Computed values

We ran HSE06 hybrid DFT on MgYPd (101̄0) [No. 189] (t_film = 6.4 Å) and found that its calculated electronic band gap is 0.00 eV. We ran HSEsol on Cs₄RuO₄ (0 0 1) [No. 87] (t_film = 11.8 Å) (remark: not the ground state) and found that its calculated electronic band gap is 1.90 eV. We ran HSE06 hybrid DFT on CaZnPH (112̄0) [No. 186] (t_film = 9.9 Å) and found that its calculated electronic band gap is 1.96 eV. When the (110) surface of MnRh5In4 [P4/mmm] (4.5 Å film) is calculated with HSE06 hybrid DFT, the calculated electronic band gap is 0.00 eV. When Hf₂ZrTiN₄ (0 1 0) [No. 12] (t_film = 7.9 Å) is calculated with DFT-LDA, the calculated electronic band gap is 0.00 eV. When In₄GaAs₄Sb (1 0 0) [No. 44] (t_film = 8.6 Å) is calculated with HSE06 hybrid DFT, the calculated electronic band gap is 1.20 eV. We ran HSE06 hybrid DFT on Si2GeSn [P2/m] and found that its calculated electronic band gap is 0.26 eV. We ran PBEsol+DMFT on Ni₅Si (101̄0) [No. 189] (t_film = 3.7 Å) and found that its calculated electronic band gap is 0.00 eV. When SrRhZn [P4/nmm] is calculated with HSE03, the calculated electronic band gap is 0.00 eV. When Rh₄Pt₅Zn (1 1 0) [No. 123] (t_film = 3.9 Å) is calculated with r2SCAN meta-GGA, the calculated electronic band gap is 0.00 eV. We ran HSE06 hybrid DFT on Ir₇Rh₃ (0 1 0) [No. 12] (t_film = 5.7 Å) and found that its calculated electronic band gap is 0.00 eV. We ran r2SCAN+rVV10+SOC on a sheet of Hf2ZrNbS8 [Pm] (1 layer) and found that its calculated electronic band gap is 0.00 eV. When MgCd₃S₃Se [No. 156] is calculated with mTASK, the calculated electronic band gap is 2.91 eV. We ran HISS on the (11-20) surface of Rb2AgRhCl6 [P-3m1] (10.4 Å film) and found that its calculated electronic band gap is 3.25 eV. When bulk Ni2B (I4/mcm) is measured, the band gap is 0 eV (metallic, no gap). We ran vdW-DF2 on the (110) surface of Ni2B [Fm-3m] (8.5 Å film) and found that its calculated electronic band gap is 0.00 eV. We ran r2SCAN meta-GGA on a (0001) film of Ba2NiF6 (about 9 Å thick (on the ordered crystal's own axes), with Pb for the outermost Ba) and found that its calculated electronic band gap is 3.45 eV. When a two-dimensional structure of Sn₄TeS₇ [No. 156] (layer count 2) is calculated with SCAN+rVV10, the calculated electronic band gap is 0.79 eV. Measurements on bulk Zn2In2S5 (IIIa, R3m) find a band gap of 2.65 eV (77 K, direct, E perpendicular to c, reflection). When a two-dimensional structure of Zn₂In₂S₅ [No. 160] (layer count 2) is calculated with HSE06+D3(BJ), the calculated electronic band gap is 0.00 eV. When RhAg₈ (0 0 1) [No. 139] (t_film = 4.1 Å) is calculated with HSE06 hybrid DFT, the calculated electronic band gap is 0.00 eV. When ZrNi₃Zn₂ (101̄0) [No. 164] (t_film = 10.8 Å) is calculated with HSE06 hybrid DFT, the calculated electronic band gap is 0.00 eV. We ran optPBE-vdW on CuZn₃Ga (0 1 0) [No. 63] (t_film = 5.7 Å) and found that its calculated electronic band gap is 0.00 eV. When TiNb₄ (1 0 0) [No. 12] (t_film = 20.2 Å) is calculated with HSE06 hybrid DFT, the calculated electronic band gap is 0.00 eV. We ran GGA-PBEsol on PtZn₃ (1 0 0) [No. 59] (t_film = 6.5 Å) and found that its calculated electronic band gap is 0.00 eV. When Cd₃S₂Te (1 0 0) [No. 44] (t_film = 6.4 Å) is calculated with HSE06 hybrid DFT, the calculated electronic band gap is 2.52 eV.